Compound, Case, Method, Remark, Result
freestanding (110)-oriented tetragonal HfO2 (P42/nmc) thin film with a thickness of 6 cation layers, "3 adsorbed H2O per face per 26 Å² surface unit cell, indices based on a 3.6 × 3.6 × 5.2 Å unit cell", r2SCAN+rVV10, not checked against measurements, "surface relaxation of the metal-layer spacing d_1,2 compared with the bulk crystal (first layer outermost, mean of both surfaces) 0.0 %; surface relaxation of the metal-layer spacing d_2,3 compared with the bulk crystal (first layer outermost, mean of both surfaces) -0.2 %; surface relaxation of the metal-layer spacing d_3,4 compared with the bulk crystal (first layer outermost, mean of both surfaces) 0.1 %"
unsupported (111) nanosheet of 5 cation layers taken from the cubic P-43m polymorph of ZrO2, "at +1.5% biaxial strain, bare, held to its symmetry", r2SCAN+rVV10, this method missed its lab check; keeps its phase only while its symmetry is held, "Δd_1,2/d_bulk (cation layers counted from the higher-vacuum-level face) -1.5 %; Δd_2,3/d_bulk (cation layers counted from the higher-vacuum-level face) 0.2 %; Δd_3,4/d_bulk (cation layers counted from the higher-vacuum-level face) 0.1 %; Δd_4,5/d_bulk (cation layers counted from the higher-vacuum-level face) -1.5 %"
free-standing (101) slab of polar orthorhombic (Pca21) Hf0.5Zr0.5O2 with 12 cation layers, "c-axis polarization, plane-by-plane Hf/Zr alternation, 1 extra F⁻ on the + surface and as many F in place of O on the − surface per 37 Å² cell", r2SCAN+rVV10, not checked against measurements, percentage change from bulk in the separation of cation layers 1 and 2 (labelled from the positively polarised face) -8.4 %; percentage change from bulk in the separation of cation layers 2 and 3 (labelled from the positively polarised face) 0.5 %; percentage change from bulk in the separation of cation layers 3 and 4 (labelled from the positively polarised face) 0.4 %; percentage change from bulk in the separation of cation layers 4 and 5 (labelled from the positively polarised face) -0.3 %; percentage change from bulk in the separation of cation layers 5 and 6 (labelled from the positively polarised face) -0.5 %; percentage change from bulk in the separation of cation layers 6 and 7 (labelled from the positively polarised face) 0.0 %